Calculated properties

Crystal, Symmetry, Functional, Result
N4 Pu1 Sr2 U1, "P2/m, #10", r2SCAN, magnetic moment per atom 0.75 μB per atom
CaAs2O6, P-31m, r2SCAN, average electron effective mass 0.49 m0